crystal, symmetry, case, functional, remark, result
KHO, P21/c, -, HSE06, -, calculated widest band gap in the vicinity of the Fermi level 5.436 eV; calculated HOMO-LUMO energy gap ΔEHL 5.436 eV
Cu2ZnGeTe4, I-42m, "Pd substituting for Cu, 25% Pd", HSE06, doubtful: the result may have an error that comes from the set-up or the analysis, calculated widest band gap in the vicinity of the Fermi level 0.235 eV
KPbIrH₆ (potassium lead iridium hydride), P3m1, "substitutional tin on the iridium site, 25% Sn doping", PBEsol, -, calculated widest band gap in the vicinity of the Fermi level 1.108 eV; calculated HOMO-LUMO energy gap ΔEHL 0.000 eV
CsK₂ScP₂O₈, P3̄m1, -, B3PW91, -, calculated widest band gap in the vicinity of the Fermi level 6.372 eV; calculated HOMO-LUMO energy gap ΔEHL 6.372 eV
MgCd₄S₃Te₂, I4̄m2, "neutral sulfur monovacancy (site 1 of 2), 30 atoms per supercell", PBE0+SOC, -, calculated widest band gap in the vicinity of the Fermi level 2.377 eV; calculated HOMO-LUMO energy gap ΔEHL 2.377 eV
Be₂Cl₃I, Cm, "neutral chlorine monovacancy (site 1 of 3), 36 atoms per supercell", rVV10, doubtful, calculated widest band gap in the vicinity of the Fermi level 1.805 eV
ScInAl₂N₄ (scandium indium aluminum nitride), P3m1, "substitutional carbon on the nitrogen site (site 1 of 8), substituted fraction x = 1/32", r²SCAN, -, calculated widest band gap in the vicinity of the Fermi level 0.927 eV; calculated HOMO-LUMO energy gap ΔEHL 0.000 eV
BaThP₂O₈, C2/c, -, LC-ωPBE, -, calculated widest band gap in the vicinity of the Fermi level 13.39 eV; calculated HOMO-LUMO energy gap ΔEHL 13.39 eV